Formula	Theory	Energy above the composition-weighted average of the unstrained binaries [meV per cation]
Ge in strained Al<sub>35</sub>Ga<sub>12</sub>In<sub>1</sub>N<sub>48</sub> (ε = −2%)	HSE (32% exact exchange)	60
Al<sub>24</sub>Ga<sub>24</sub>N<sub>48</sub>:Ge	HSE (32% exact exchange)	11
Sn in strained Al<sub>38</sub>Ga<sub>8</sub>In<sub>2</sub>N<sub>48</sub> (ε = +2%)	HSE (32% exact exchange)	37
Se in strained Al<sub>32</sub>Ga<sub>16</sub>N<sub>48</sub> (ε = +2%)	HSE (32% exact exchange)	17
Al<sub>26</sub>Ga<sub>22</sub>N<sub>48</sub>:C	HSE (32% exact exchange)	11
C in strained Al<sub>22</sub>Ga<sub>26</sub>N<sub>48</sub> (ε = −0.5%)	HSE (32% exact exchange)	17
C in strained Al<sub>36</sub>Ga<sub>12</sub>N<sub>48</sub> (ε = +2%)	HSE (32% exact exchange)	15
Al<sub>18</sub>Ga<sub>28</sub>In<sub>2</sub>N<sub>48</sub>:Se	HSE (32% exact exchange)	29
Al<sub>37</sub>Ga<sub>4</sub>In<sub>4</sub>B<sub>3</sub>N<sub>48</sub>:C	HSE (32% exact exchange)	182
Al<sub>22</sub>Ga<sub>21</sub>In<sub>5</sub>N<sub>48</sub>:Se	HSE (32% exact exchange)	57
C in strained Al<sub>16</sub>Ga<sub>30</sub>In<sub>2</sub>N<sub>48</sub> (ε = +0.6%)	HSE (32% exact exchange)	23
C in strained Al<sub>37</sub>Ga<sub>8</sub>In<sub>3</sub>N<sub>48</sub> (ε = −1%)	HSE (32% exact exchange)	55
Al<sub>12</sub>Ga<sub>33</sub>In<sub>3</sub>N<sub>48</sub>:C	HSE (32% exact exchange)	34
C in strained Al<sub>35</sub>Ga<sub>10</sub>In<sub>3</sub>N<sub>48</sub> (ε = −1.5%)	HSE (32% exact exchange)	68
S in Al43In5N48	HSE (32% exact exchange)	57
Sn in strained Al<sub>39</sub>Ga<sub>9</sub>N<sub>48</sub> (ε = +1%)	HSE (32% exact exchange)	4
C in strained Al<sub>16</sub>Ga<sub>30</sub>B<sub>2</sub>N<sub>48</sub> (ε = −1.5%)	HSE (32% exact exchange)	104
Al<sub>27</sub>Ga<sub>21</sub>N<sub>48</sub>:Sn	HSE (32% exact exchange)	11
Al<sub>32</sub>Ga<sub>12</sub>In<sub>4</sub>N<sub>48</sub>:Sn	HSE (32% exact exchange)	50
Sn in strained Al<sub>28</sub>Ga<sub>19</sub>B<sub>1</sub>N<sub>48</sub> (ε = −2%)	HSE (32% exact exchange)	88
Al<sub>45</sub>In<sub>3</sub>N<sub>48</sub>:O	HSE (32% exact exchange)	39